Crystal & Space group & Method & Result \\
\hline
monoclinic Co$_3$O$_8$Yb$_2$ & C2 & r2SCAN+U & nearest-neighbour bond length d(Co–O) 1.84 Å; nearest-neighbour bond length d(Yb–O) 2.15 Å \\
monoclinic As$_2$MoO$_7$ & P2$_1$/c & r2SCAN+U+rVV10 & nearest-neighbour bond length d(As–O) 1.68 Å; nearest-neighbour bond length d(Mo–O) 1.68 Å \\
tetragonal PtScSr & P4/nmm & r2SCAN & nearest-neighbour bond length d(Sc–Pt) 2.72 Å; nearest-neighbour bond length d(Sr–Pt) 3.46 Å \\
orthorhombic Ga$_3$Sc$_4$Sn & Imm2 & r2SCAN & smallest gallium–gallium separation d$_{min}$ 2.59 Å; nearest-neighbour bond length d(Ga–Sn) 2.72 Å; nearest-neighbour bond length d(Sc–Ga) 2.79 Å \\
CePN3 & Cmcm & r2SCAN & nearest-neighbour bond length d(P–N) 1.60 Å; nearest-neighbour bond length d(Ce–N) 2.30 Å \\
hexagonal CuNbPt & P$\bar{6}$m2 & r2SCAN & nearest-neighbour bond length d(Pt–Cu) 2.51 Å; smallest niobium–niobium separation d$_{min}$ 2.72 Å \\
PrGa6 & P4/nbm & r2SCAN & smallest gallium–gallium separation d$_{min}$ 2.45 Å; nearest-neighbour bond length d(Pr–Ga) 3.19 Å \\
monoclinic CuMn$_3$O$_{16}$P$_4$ & Pm & r2SCAN+U & nearest-neighbour bond length d(P–O) 1.50 Å; nearest-neighbour bond length d(Mn–O) 1.86 Å; nearest-neighbour bond length d(Cu–O) 1.89 Å \\
La2O2(SeO3) & Pc & r2SCAN & nearest-neighbour bond length d(Se–O) 1.69 Å; nearest-neighbour bond length d(La–O) 2.08 Å \\
tetragonal Cr$_8$N & P4$_2$/mnm & r2SCAN & nearest-neighbour bond length d(Cr–N) 1.93 Å; smallest chromium–chromium separation d$_{min}$ 2.46 Å \\
monoclinic Br$_8$La$_2$Pb & C2/m & r2SCAN+rVV10 & nearest-neighbour bond length d(La–Br) 2.95 Å; nearest-neighbour bond length d(Pb–Br) 2.99 Å \\
monoclinic C$_{18}$H$_8$N$_2$ & P2$_1$/c & r2SCAN+rVV10 & nearest-neighbour bond length d(C–H) 1.08 Å; smallest carbon–carbon separation d$_{min}$ 1.22 Å; nearest-neighbour bond length d(C–N) 1.34 Å \\
cubic F$_6$Hg$_2$Ni$_2$S & Fd$\bar{3}$m & r2SCAN+U & nearest-neighbour bond length d(Ni–F) 2.04 Å; nearest-neighbour bond length d(Hg–S) 2.32 Å \\
orthorhombic Mo$_5$Ta$_6$Zn & Immm & r2SCAN & nearest-neighbour bond length d(Ta–Mo) 2.74 Å; nearest-neighbour bond length d(Ta–Zn) 2.81 Å \\
ZrPdAl & P-62c & r2SCAN & nearest-neighbour bond length d(Pd–Al) 2.56 Å; nearest-neighbour bond length d(Zr–Pd) 2.78 Å \\
monoclinic IrNi$_3$Te$_8$ & C2/m & r2SCAN+rVV10 & nearest-neighbour bond length d(Ni–Te) 2.57 Å; nearest-neighbour bond length d(Ir–Te) 2.63 Å \\
hexagonal AgBa$_2$Sn$_2$Zn & P$\bar{6}$m2 & r2SCAN & nearest-neighbour bond length d(Ag–Sn) 2.73 Å; nearest-neighbour bond length d(Zn–Sn) 2.73 Å; nearest-neighbour bond length d(Ba–Ag) 3.69 Å \\
monoclinic Au$_2$Ti$_4$Zn$_5$ & P2/m & r2SCAN & smallest zinc–zinc separation d$_{min}$ 2.54 Å; nearest-neighbour bond length d(Au–Zn) 2.60 Å; nearest-neighbour bond length d(Ti–Au) 2.77 Å; nearest-neighbour bond length d(Ti–Zn) 2.82 Å \\
monoclinic Ca$_2$ErPaSb$_4$ & P2/m & r2SCAN+rVV10 & nearest-neighbour bond length d(Pa–Sb) 3.03 Å; nearest-neighbour bond length d(Er–Sb) 3.07 Å; nearest-neighbour bond length d(Ca–Sb) 3.17 Å \\
tetragonal Pd$_2$Pt$_9$Rh & P4/mmm & r2SCAN & smallest platinum–platinum separation d$_{min}$ 2.76 Å; nearest-neighbour bond length d(Rh–Pt) 2.76 Å; nearest-neighbour bond length d(Pd–Pt) 2.77 Å \\
Ag3PO4 & I-42m & r2SCAN & nearest-neighbour bond length d(P–O) 1.55 Å; nearest-neighbour bond length d(Ag–O) 2.34 Å \\
monoclinic I$_3$KNaTl & P2$_1$/m & r2SCAN+rVV10 & nearest-neighbour bond length d(Na–I) 3.04 Å; nearest-neighbour bond length d(Tl–I) 3.35 Å; nearest-neighbour bond length d(K–I) 3.53 Å \\
hexagonal La$_5$Mg & P$\bar{6}$2m & r2SCAN & smallest lanthanum–lanthanum separation d$_{min}$ 3.45 Å; nearest-neighbour bond length d(La–Mg) 3.53 Å \\
C20H22N4O6S2 & P-1 & r2SCAN+rVV10 & nearest-neighbour bond length d(H–O) 1.02 Å; nearest-neighbour bond length d(C–H) 1.08 Å; nearest-neighbour bond length d(C–O) 1.22 Å; smallest nitrogen–nitrogen separation d$_{min}$ 1.31 Å; nearest-neighbour bond length d(C–N) 1.34 Å; smallest carbon–carbon separation d$_{min}$ 1.38 Å \\